Calculated properties

Ni3Si (space group Pm-3m), +4.5% shear strain between [110] and [001] by BEEF-vdW → density of states within about 0.2 eV of the Fermi level 0.595 states/eV per atom, mean Fermi velocity 1.449 10⁵ m/s, energy relative to the unstrained cell 8.865 meV/atom, shear stress 5.809 GPa
W5Ti3 (space group Im-3m) by optB86b-vdW → density of states within about 0.2 eV of the Fermi level 1.284 states/eV per atom
Al3PtNb2 (space group Cmmm), biaxially strained by +2% in the (001) plane, cell otherwise fixed by HSE06 → density of states within about 0.2 eV of the Fermi level 0.271 states/eV per atom, energy relative to the unstrained cell 14.92 meV/atom, mean in-plane stress, positive in tension 7.135 GPa
IrDySi3 (space group I4mm), [100] axis strained uniaxially by +2% by PBEsol → density of states within about 0.2 eV of the Fermi level 1.632 states/eV per atom, spin polarisation near the Fermi level -84.00 %, largest spin moment on one atom 4.661 μB, energy relative to the unstrained cell 3.486 meV/atom, uniaxial stress, positive in tension 3.244 GPa [lab value: unstrained IrDySi3 (I4mm): ordered moment = 8.7 μB (for Dy, average moment, incommensurate modulated structure, 161Dy Mossbauer)]
RuMo2 (space group I4/mmm) by revTPSS → density of states within about 0.2 eV of the Fermi level 1.221 states/eV per atom, mean Fermi velocity 4.205 10⁵ m/s
VRuNiAu (space group Pmmm) by WC → density of states within about 0.2 eV of the Fermi level 0.844 states/eV per atom, mean Fermi velocity 2.418 10⁵ m/s, spin polarisation near the Fermi level 48.80 %, largest spin moment on one atom 0.569 μB
TiY3N4 (space group Cmmm), with the lattice vectors of Y3ZrN4 by HSE06 → density of states within about 0.2 eV of the Fermi level 0.187 states/eV per atom
AlNiMnW (space group F-43m) by rev-vdW-DF2 → density of states within about 0.2 eV of the Fermi level 1.164 states/eV per atom, mean Fermi velocity 2.496 10⁵ m/s
PbGe9 (space group R3m) by PBEsol → density of states within about 0.2 eV of the Fermi level 0.091 states/eV per atom
SnSTe (space group P3m1) by r2SCAN+D3(BJ) → density of states within about 0.2 eV of the Fermi level 0.223 states/eV per atom
IrPtLaP2 (space group I-4m2) by SCAN+rVV10 → density of states within about 0.2 eV of the Fermi level 0.615 states/eV per atom
Pt5Y (space group F-43m) by optPBE-vdW → density of states within about 0.2 eV of the Fermi level 0.929 states/eV per atom
Ge3S2SeTe3 (space group R3), with the lattice vectors of Hf3S2SeTe3 by optB86b-vdW → density of states within about 0.2 eV of the Fermi level 0.599 states/eV per atom
Mn4GaAl (space group Cmmm) by HSE06 → density of states within about 0.2 eV of the Fermi level 0.556 states/eV per atom
Al3Ag2Ta (space group P4mm) by rSCAN → density of states within about 0.2 eV of the Fermi level 0.415 states/eV per atom
Mo2Ru3Al2Rh (space group Amm2) by LDA → density of states within about 0.2 eV of the Fermi level 0.537 states/eV per atom